Computed values

Calculations on strontium hexaaluminate (SrAl12O19) with HSE06 yield a clamped-ion dielectric permittivity ε(∞) of 3.05, a refractive index n of 1.75, a birefringence δ of 0.003, an electronic zero-frequency reflectivity R(0) of 0.074 and a clamped-ion polarisability of 28.6 Å³ per formula unit. Experiment gives it a refractive index of 1.694 (at 589 nm, along c).

Calculations on SrTeO4 (#60) with HSE06 yield a clamped-ion dielectric permittivity ε(∞) of 3.02, a refractive index n of 1.74, a birefringence δ of 0.114, an electronic zero-frequency reflectivity R(0) of 0.073 and a clamped-ion polarisability of 8.89 Å³ per formula unit.

With HSE06, we obtain for CaLa2PdO6 (#14) a clamped-ion dielectric permittivity ε(∞) of 4.85, a refractive index n of 2.20, a birefringence δ of 0.035, an electronic zero-frequency reflectivity R(0) of 0.141 and a clamped-ion polarisability of 18.3 Å³ per formula unit.

With HSE06, we obtain for Cs2YbCl4 (#139) a clamped-ion dielectric permittivity ε(∞) of 2.59, a refractive index n of 1.61, a birefringence δ of 0.011, an electronic zero-frequency reflectivity R(0) of 0.054 and a clamped-ion polarisability of 20.1 Å³ per formula unit.

Calculations on RbSb2 (#12) with r²SCAN and r²SCAN+rVV10 yield a clamped-ion dielectric permittivity ε(∞) of 8.00, an ionic contribution to the dielectric constant of 2.84, a refractive index n of 2.83, a birefringence δ of 0.914, an electronic zero-frequency reflectivity R(0) of 0.228 and a clamped-ion polarisability of 20.1 Å³ per formula unit.

With HSE06, we obtain for K2MnV2O7 (#113) a clamped-ion dielectric permittivity ε(∞) of 2.89, a refractive index n of 1.70, a birefringence δ of 0.158, an electronic zero-frequency reflectivity R(0) of 0.067 and a clamped-ion polarisability of 18.9 Å³ per formula unit.

With HSE06, we obtain for mullite-type NdMn2O5 a clamped-ion dielectric permittivity ε(∞) of 5.28, a refractive index n of 2.30, a birefringence δ of 0.305, an electronic zero-frequency reflectivity R(0) of 0.155 and a clamped-ion polarisability of 13.1 Å³ per formula unit.

With HSE06, we obtain for zincblende CuCl a clamped-ion dielectric permittivity ε(∞) of 3.78, a refractive index n of 1.94, a birefringence δ of 0.000, an electronic zero-frequency reflectivity R(0) of 0.103 and a clamped-ion polarisability of 4.41 Å³ per formula unit. Experimentally, CuCl (F-43m) has an electronic permittivity of 3.7 and a refractive index of 1.9 (at 10000 nm).

With PBEsol+U, we obtain for SrLa2IrO6 (#14) a clamped-ion dielectric permittivity ε(∞) of 5.80, an ionic contribution to the dielectric constant of 17.3, a refractive index n of 2.41, a birefringence δ of 0.205, an electronic zero-frequency reflectivity R(0) of 0.171 and a clamped-ion polarisability of 21.1 Å³ per formula unit.

With HSE06, we obtain for InGa2Te3 (#12) a clamped-ion dielectric permittivity ε(∞) of 8.46, a refractive index n of 2.91, a birefringence δ of 0.311, an electronic zero-frequency reflectivity R(0) of 0.238 and a clamped-ion polarisability of 32.9 Å³ per formula unit.

Calculations on MnC6O6N2H6S2F6 (#2) with HSE06 yield a clamped-ion dielectric permittivity ε(∞) of 2.22, a refractive index n of 1.49, a birefringence δ of 0.106, an electronic zero-frequency reflectivity R(0) of 0.039 and a clamped-ion polarisability of 23.3 Å³ per formula unit.

Calculations on SiP2O7 (P21/c) with HSE06 yield a clamped-ion dielectric permittivity ε(∞) of 2.87, a refractive index n of 1.69, a birefringence δ of 0.017, an electronic zero-frequency reflectivity R(0) of 0.066 and a clamped-ion polarisability of 8.63 Å³ per formula unit.